Compound & Symmetry & Theory & Result \\
\hline
trigonal P$_{2}$Sb$_{2}$ScTi$_{3}$ & #156 & DFT (PBEsol) & elastic constant C33 183.8 GPa; elastic constant C44 109.5 GPa; Poisson's ratio (Hill average) 0.268; longitudinal speed of sound in a polycrystal 5.923 km/s; transverse speed of sound in a polycrystal 3.336 km/s; elastic Debye temperature 419.6 K \\
tetragonal At$_{2}$Cs$_{2}$K$_{2}$O & #139 & PBE0 & elastic constant C33 15.70 GPa; elastic constant C44 1.72 GPa; Poisson's ratio (Hill average) 0.301 \\
tetragonal InRu$_{3}$V$_{2}$ & #123 & DFT (PBEsol) & elastic constant C33 246.0 GPa; elastic constant C44 104.2 GPa; Drude plasma energy (mean over directions) 3.691 eV; Drude plasma energy (in the basal plane) 4.413 eV; Drude plasma energy (along c) 1.385 eV; resistivity times mean free path, ρλ (mean over directions) 10.97 10⁻¹⁶ Ω m² \\
tetragonal Ba$_{2}$RhRuSn$_{2}$ & #115 & HSE06 hybrid DFT & elastic constant C33 29.52 GPa; elastic constant C44 13.59 GPa; Poisson's ratio (Hill average) 0.232; longitudinal speed of sound in a polycrystal 3.112 km/s; transverse speed of sound in a polycrystal 1.838 km/s; elastic Debye temperature 197.2 K \\
Ruddlesden–Popper Cd$_{2}$Cl$_{7}$Cs$_{3}$ & - & DFT (PBEsol) & elastic constant C33 42.12 GPa; elastic constant C44 6.04 GPa; Poisson's ratio (Hill average) 0.321; longitudinal speed of sound in a polycrystal 3.103 km/s; transverse speed of sound in a polycrystal 1.593 km/s; elastic Debye temperature 169.6 K \\
rhombohedral AlBa$_{2}$Mg$_{3}$ & #166 & HSE06 hybrid DFT & elastic constant C33 46.17 GPa; elastic constant C44 16.15 GPa; Poisson's ratio (Hill average) 0.245; longitudinal speed of sound in a polycrystal 3.792 km/s; transverse speed of sound in a polycrystal 2.202 km/s; elastic Debye temperature 229.6 K \\
V3Ta2TiC6 & P4mm & DFT (PBEsol) & elastic constant C33 654.1 GPa; elastic constant C44 185.2 GPa; Poisson's ratio (Hill average) 0.217; longitudinal speed of sound in a polycrystal 8.222 km/s; transverse speed of sound in a polycrystal 4.943 km/s; elastic Debye temperature 761.1 K \\
hexagonal CuRu$_{5}$ & #189 & HSE06 hybrid DFT & elastic constant C33 607.6 GPa; elastic constant C44 111.4 GPa; Poisson's ratio (Hill average) 0.302; longitudinal speed of sound in a polycrystal 6.553 km/s; transverse speed of sound in a polycrystal 3.492 km/s; elastic Debye temperature 494.1 K \\